First-principles data

We ran PBE+D3(BJ) on Sb2SSeI2 (P2_1/m) (-2.4% uniaxial strain along [001]) (remark: doubtful) and found that its average electron effective mass is 0.34 m_e.
When MnFePtCo (Pmmm) is calculated with DFT (PBEsol), the atomic volume is 12.0 A^3/atom.
When YAg2 (I4/mmm) (+2.25% shear strain between [110] and [001]) is calculated with DFT (PBE), the density of states within about 0.2 eV of the Fermi energy is 0.428 states/eV per atom, the mean Fermi speed is 5.563 10⁵ m/s, the strain energy per atom is 0.940 meV atom⁻¹ and the shear stress σ_s is 0.652 GPa.
We ran r2SCAN meta-GGA on a sheet of GeSSe (remark: doubtful) and found that its EA is 5.85 eV.
We ran SCAN on Fe3GeS4O (P-6m2) and found that its density of states within about 0.2 eV of the Fermi energy is 0.508 states/eV per atom, its spin polarisation in the vicinity of the Fermi level is -86.87 % and its largest local spin magnetic moment μ_spin is 3.540 Bohr magnetons.
When niobium nitride (NbN) (Fm-3m) (at 1.5 GPa) is calculated with DFT (PBEsol), the density of states within about 0.2 eV of the Fermi energy is 0.470 states/eV per atom.
When Zr5NiPb3 (P63/mcm) is calculated with DFT (PBE), the largest local spin magnetic moment μ_spin is 0.000 Bohr magnetons.
We ran vdW-DF-C09 on Sr2TiSnO6 (I4/m) (+1% uniaxial strain along [110]) and found that its atomic volume is 12.7 A^3/atom.
When B6N5As (R32) is calculated with r2SCAN meta-GGA, the computed bandgap energy is 1.95 eV.
When HfSnO4 (P-3m1) is calculated with PBE+D3(BJ), the average electron effective mass is 0.44 m_e.
We ran SevenNet-l3i5 (machine-learned potential) on ordered ZrGe0.5Si0.5O4 (Cmmm) and found that its atomic volume is 11.1 A^3/atom.
When Co9Ag2Cu (Pm) is calculated with EAM (force field), the lowest q = 0 optical phonon frequency ν_opt (minus sign if imaginary) is 71.50 cm-1.
When WMo3N4 (P2/m) is calculated with r2SCAN meta-GGA, the computed bandgap energy is 0.00 eV.
We ran r2SCAN meta-GGA on LaPtSn (F-43m) and found that its formation energy per atom is -1.01 eV/atom.
When Pt2Ni3Ge2Si3 (P3m1) is calculated with PET-OMat-S (machine-learned potential), the formation energy per atom is -0.12 eV/atom.
When TaSbO5 (Pmma) is calculated with DFT (PBEsol), the atomic volume is 13.7 A^3/atom.